DFT results

We ran evGW0@r²SCAN on ordered Cd0.75Zn0.25S (space group No. 115) and found that its theoretical electronic band gap is 2.41 eV. We ran MACE-MPA-0 (machine-learned potential) on Zr3CoPtNiAl3 (space group No. 174) and found that its C44 is 82.20 GPa, its VRH Poisson's ratio is 0.338, its speed of sound (longitudinal, polycrystalline) is 5.249 km/s, its polycrystalline shear wave velocity is 2.599 km/s and its Debye temperature from elastic constants is 340.6 K. We ran BLYP on MnPt5Fe2 (space group No. 139) (remark: not the ground state) and found that its magnetic moment is 1.44 Bohr magnetons per atom. We ran optB88-vdW on ScSbS2F2 (space group No. 31) and found that its mean atomic volume is 20.0 Å³/atom. We ran PBEsol on Sr4PbO5 (space group I4) and found that its minimum optical phonon frequency ω_min at the Γ point (imaginary modes negative) is 70.63 cm^-1, its mean clamped-ion dielectric constant is 4.810, its mean long-wavelength refractive index is 2.193 and its extraordinary minus ordinary refractive index is 0.088. When Ba3Al4O9 (space group No. 166) is calculated with evGW0@r²SCAN, the theoretical Eg^dir is 6.084 eV. We ran PBEsol on SnHfGe2 (space group No. 156) and found that its enthalpy of formation is 0.26 eV atom⁻¹. When PdFeOTe (space group No. 129) is calculated with HSE06 (remark: doubtful: it relaxed to a cell whose proportions differ from the given one's by over 8%), the magnetic moment is 1.12 Bohr magnetons per atom. When cubic LaFeO3 (space group No. 221) is calculated with r²SCAN+rVV10, the DOS near EF (about ±0.4 eV) is 0.316 states/eV per atom, the spin polarisation in the vicinity of the Fermi level is -39.79 % and the highest spin magnetic moment among all atomic sites is 3.527 μ_B. Experimentally, LaFeO3 (Pnma) has an ordered moment of 4.6 μB (for Fe). We ran PBEsol on Ti2AgZn (space group No. 139) and found that its ρλ along the c-axis is 13.04 10⁻¹⁶ Ω m². We ran LDA on GaAlS2Se (space group No. 8) (+2.4% uniaxial strain along [010], other dimensions held) and found that its theoretical electronic band gap is 1.65 eV. When Mg5ScPd3Zn3 (space group No. 44) is calculated with HSE06, the DOS near EF (about ±0.4 eV) is 0.327 states/eV per atom. When Co2C (space group No. 58) (-2.25% biaxial strain in the (001) plane) is calculated with MS-B86bl, the DOS near EF (about ±0.2 eV) is 0.856 states/eV per atom, the strain energy is 12.90 meV atom⁻¹ and the average in-plane normal stress (+ tensile, − compressive) is -10.73 GPa. When Zr2NbVN4 (space group P3m1) is calculated with PBEsol, the room-temperature resistivity is 60.1 μΩ cm. When Bi4Se4I3Cl (space group No. 8) is calculated with r²SCAN+D3(BJ) (remark: without LO-TO splitting), the highest Γ-point phonon frequency is 189 cm^-1. We ran HSE06 on K2AuCuS2 (space group No. 12) and found that its theoretical Eg^dir is 2.346 eV. When Rh3P3ICl5 (space group No. 157) is calculated with HSE06+D3(BJ), the enthalpy of formation is -0.89 eV atom⁻¹. When Ti3W5 (space group No. 229) is calculated with PBEsol, the minimum optical phonon frequency ω_min at the Γ point (imaginary modes negative) is 115.8 cm^-1, the electron-phonon coupling constant λ is 0.807 and the mean free path le of conduction electrons at 300 K is 3.540 nm. We ran PBEsol on MgRhCuGa (space group No. 47) and found that its minimum optical phonon frequency ω_min at the Γ point (imaginary modes negative) is 122.5 cm^-1. When MgCd2ZnTe4 (space group R3m) is calculated with r2SCAN (remark: without LO-TO splitting), the highest Γ-point phonon frequency is 268 cm^-1. We ran PET-MAD-S 1.6 (machine-learned potential) on BaRh6Si4 (space group No. 187) and found that its minimum optical phonon frequency ω_min at the Γ point (imaginary modes negative) is 100.6 cm^-1. When GaSCl (space group No. 11) is calculated with LDA (remark: without LO-TO splitting), the highest Γ-point phonon frequency is 432 cm^-1. When ZrTaTiSi6 (space group No. 3) is calculated with r2SCAN, the enthalpy of formation is -0.48 eV atom⁻¹. We ran r2SCAN on CsCd4P2As (space group No. 123) (on the lattice of CsMg4P2As) and found that its minimum optical phonon frequency ω_min at the Γ point (imaginary modes negative) is 43.77 cm^-1.